Within LDA, the point defect Pt$_{Ge}$ in orthorhombic perovskite ZnGeO$_3$ (1 in every 8 substituted) (remark: doubtful: it includes the strain energy of another functional's geometry) is found to have a substitution energy of 3.34 eV.
Within PET-OMat-S (machine-learned potential), the point defect Zn$_{Fe}$ (site 2 of 2) in Fe6 Ge1 Mn1 (No. 187) (1 in every 18 substituted) is found to have a substitution energy of 0.38 eV.
Within HISS, a (100) slab of As2 Ba1 Cr1 Cu1 (No. 119) (8.1-Å-thick slab) is found to have a work function of 3.89 eV.
Within r²SCAN, a (11$\bar{2}$0) slab of Al1 La2 Pt1 (No. 160) (13.6-Å-thick slab) is found to have a surface energy of 1.07 J/m².
The point defect P$_{Si}$ (site 6 of 9) in C1 Si9 Sn2 (No. 156) (1 in every 27 substituted) was studied in r²SCAN, where its lattice constant a equals 3.843 Å, its lattice constant c equals 19.15 Å, its mean distance from the doped site to its 4 nearest neighbours equals 2.339 Å and its change in volume per atom equals -0.398 %.
Au3 S3 Se1 Ta1 (No. 160) was studied in r²SCAN, where its mean electron mass equals 0.23 electron masses.
Within AM05, Co1 Ni1 Pt2 Zr4 (No. 6) (remark: doubtful: it includes the strain energy of another functional's geometry) is found to have an energy of mixing from Zr2CoPt and Zr2NiPt in the Pmc21 structure of -4.492 meV/atom.
Within LDA, In2 Mg1 Se4 (No. 82) is found to have a calculated widest gap near the Fermi level of 1.102 eV and a calculated gap between filled and empty levels of 1.102 eV.
A neutral Rh-on-Ni antisite in LaRhNiGa2 (P4/nmm) (30-atom cell, from the pure elements) was studied in r²SCAN, where its defect formation energy equals -0.68 eV.
The point defect Sc$_{Zr}$ (14-fold site) in Ge1 N1 Zr3 (No. 63) (1 in every 18 substituted) was studied in mBEEF (remark: doubtful: it includes the strain energy of another functional's geometry), where its substitution energy equals 0.22 eV.
Within r²SCAN+rVV10+SOC, a (101) slab of Hf2 Si2 W1 (No. 127) (13.0-Å-thick slab) (remark: doubtful: it includes the strain energy of another functional's geometry) is found to have a surface energy of 2.96 J/m².
Within TASK, the (11-20) surface of LaTiNi2Ge2 (P-3m1) (8.2 Å film) is found to have a density of states within about 0.2 eV of the Fermi level of 0.746 states/eV per atom.
A sheet of GaSF (Pnnm) (3 layers) was studied in HSE06+D3, where its ionization potential equals 9.45 eV.
A (110) slab of Al1 Cu1 Pd1 Zn1 (No. 99) (12.9-Å-thick slab) was studied in HSE06, where its work function equals 4.69 eV.
Cs2BaSrTe2F2 (P4mm) was studied in r²SCAN, where its mean electron mass equals 0.86 electron masses.
LiSrBi (P4/nmm) was studied in MVS, where its hole mass (harmonic mean over directions) equals 0.289 m_e.